Compound; System; Method; Remark; Result
reaction (CH3)2NNH2* → N(CH3)2* + NH2* on Mo(110) precovered with 1.1 PhMe per nm²; cell cross-section 1.75 nm^2; harmonic transition-state theory on rev-vdW-DF2; "this method missed its lab check on clean surfaces' barriers; may be too fast, as any rise to the separated fragments isn't counted"; "log10 of the forward rate constant in s⁻¹ (200 °C) 10.8; log10 of the forward rate constant in s⁻¹ (300 °C) 11.3; log10 of the forward rate constant in s⁻¹ (400 °C) 11.6"
breakdown of CHC(C)CC already adsorbed on Al/Ru-terminated RuAl(110) into CCCC* and CH*; -; harmonic transition-state theory on optB88-vdW//rev-vdW-DF2; the same calculation in rev-vdW-DF2 missed its lab check on barriers; "log10 of the forward rate constant in s⁻¹ (200 °C) 9.8; log10 of the forward rate constant in s⁻¹ (300 °C) 10.4; log10 of the forward rate constant in s⁻¹ (400 °C) 10.9; log10 of the backward rate constant in s⁻¹ (300 °C, per site at unit coverages) 1.9"
the reaction CH3N(CH)CH2CH2N(CH3)CH3* → CH3N(CH3)CH2CH2NCH3* + CH* on Al-terminated Ni2Al3(10-11); -; harmonic transition-state theory on r2SCAN+rVV10//rev-vdW-DF2; the same calculation in rev-vdW-DF2 missed its lab check on barriers; "log10 of the forward rate constant in s⁻¹ (200 °C) 6.3; log10 of the forward rate constant in s⁻¹ (300 °C) 7.6; log10 of the forward rate constant in s⁻¹ (400 °C) 8.5; log10 of the backward rate constant in s⁻¹ (300 °C, per site at unit coverages) -10.8"
Ni(CH2CHCH2)2* → Ni(CH2CHCH2)* + CH2CHCH2* on CH2CHCH2-precovered (1.7 nm⁻²) Ni/Si-terminated NiSi(111); cell cross-section 1.16 nm^2; harmonic transition-state theory on RPBE//rev-vdW-DF2; "the layer rearranges into a higher form than its reference, and a lower one may exist; may be too fast, as any rise to the separated fragments isn't counted"; "log10 of the forward rate constant in s⁻¹ (200 °C) 11.9; log10 of the forward rate constant in s⁻¹ (300 °C) 12.1; log10 of the forward rate constant in s⁻¹ (400 °C) 12.3; log10 of the reaction probability per collision from the gas (300 °C, if the layer doesn't block it) -4.1"
reaction Ni(tmeda)(C2H5)Cl* → Ni(tmeda)(C2H4)Cl* + H* on Al-terminated NiAl(100); tmeda: tetramethylethylenediamine; harmonic transition-state theory on RPBE//rev-vdW-DF2; "a bond is so stretched that an adsorbate may be little more than its pieces; a pose with a barely broken bond is lower; the path may rise further; only an estimate, as no saddle converged"; "log10 of the forward rate constant in s⁻¹ (200 °C) 13.0; log10 of the forward rate constant in s⁻¹ (300 °C) 13.1; log10 of the forward rate constant in s⁻¹ (400 °C) 13.1"
TaF5(ads) → TaF4(ads) + F(ads) on TaSi2(10-12) (Si termination, Si precoverage 11.8 nm⁻²); cell cross-section 1.53 nm^2; harmonic transition-state theory on rev-vdW-DF2; "this method missed its lab check on clean surfaces' barriers; may be too fast, as any rise to the separated fragments isn't counted"; "log10 of the forward rate constant in s⁻¹ (200 °C) 9.8; log10 of the forward rate constant in s⁻¹ (300 °C) 10.2; log10 of the forward rate constant in s⁻¹ (400 °C) 10.4; log10 of the reaction probability per collision from the gas (300 °C) -0.1"
reaction Ir(EtCp)(chd)* → Ir(chd)* + (EtCp)* on Ir(111) precovered with 3.7 NH per nm²; 1.61 nm² cell, chd: 1,3-cyclohexadiene; harmonic transition-state theory on RPBE//rev-vdW-DF2; "the layer has a lower arrangement that the search missed; the search may have missed a lower arrangement of the layer; DFT didn't follow the whole path; the saddle is mainly another motion than the bond's breaking; may be too fast, as any rise to the separated fragments isn't counted; the reactant is unbound in this method, so this means little"; "log10 of the forward rate constant in s⁻¹ (200 °C) -13.7; log10 of the forward rate constant in s⁻¹ (300 °C) -9.3; log10 of the forward rate constant in s⁻¹ (400 °C) -6.1"
reaction Cu(Cp)* → Cu(cyclo[CCHCHCHCH])* + H* on Cu(111); -; harmonic transition-state theory on r2SCAN+rVV10//rev-vdW-DF2; the same calculation in rev-vdW-DF2 missed its lab check on barriers; "log10 of the forward rate constant in s⁻¹ (200 °C) -1.3; log10 of the forward rate constant in s⁻¹ (300 °C) 1.2; log10 of the forward rate constant in s⁻¹ (400 °C) 3.0"
reaction Rh(EtCp)* + O* → Rh* + cyclo[C(CH2CH3)(O)CHCHCHCH]* on Rh(211); -; harmonic transition-state theory on r2SCAN+rVV10//rev-vdW-DF2; "the same calculation in rev-vdW-DF2 missed its lab check on barriers; an adsorbate's ring lies on the surface, and has nearly left its metal; the saddle is only one stage's, and another may be higher; DFT didn't follow the whole path; the slab's lower magnetic state isn't used"; "log10 of the forward rate constant in s⁻¹ (200 °C, per site at unit coverages) -10.6; log10 of the forward rate constant in s⁻¹ (300 °C, per site at unit coverages) -6.6; log10 of the forward rate constant in s⁻¹ (400 °C, per site at unit coverages) -3.8"
the reaction NbCl5* → NbCl4* + Cl* on Si-terminated NbSi2(10-12) precovered with 16.9 Nb per nm²; 1.53 nm² cell; harmonic transition-state theory on r2SCAN+rVV10//rev-vdW-DF2; "the same calculation in rev-vdW-DF2 missed its lab check on clean surfaces' barriers; the surface itself rearranges; the layer rearranges into a lower form than its reference; an adsorbed state may be short-lived; it may split as it lands; counts from the reactant's rearranged layer; the top may be too high, as its layer is in a higher form than the reactant's; the layer is metastable; only an estimate, as no saddle converged; may be too fast, as any rise to the separated fragments isn't counted"; "log10 of the forward rate constant in s⁻¹ (200 °C) 13.0; log10 of the forward rate constant in s⁻¹ (300 °C) 13.1; log10 of the forward rate constant in s⁻¹ (400 °C) 13.1"
reaction SiHCl3* → SiHCl2* + Cl* on Si-terminated PtSi(011) (axes b < a < c) precovered with 3.8 CH2CHCH2 per nm²; cell cross-section 1.58 nm^2; harmonic transition-state theory on RPBE//rev-vdW-DF2; "the barrier may be too high, as the path starts above the reactants' lowest state; the layer rearranges into a higher form than its reference, and a lower one may exist; DFT didn't follow the whole path; the reactant is unbound in this method, so this means little"; "log10 of the forward rate constant in s⁻¹ (200 °C) -12.2; log10 of the forward rate constant in s⁻¹ (300 °C) -8.1; log10 of the forward rate constant in s⁻¹ (400 °C) -5.2"
surface reaction HfF(ads) + H(ads) → Hf(ads) + HF(ads) on Hf/N-terminated HfN(100); -; harmonic transition-state theory on rev-vdW-DF2; "this method missed its lab check on barriers; freeing the products takes more than this barrier; a lower minimum lies just before the saddle; only an estimate, as no saddle converged; a reactant or product has no intact minimum"; "log10 of the forward rate constant in s⁻¹ (200 °C, per site at unit coverages) -15.7; log10 of the forward rate constant in s⁻¹ (300 °C, per site at unit coverages) -10.8; log10 of the forward rate constant in s⁻¹ (400 °C, per site at unit coverages) -7.3"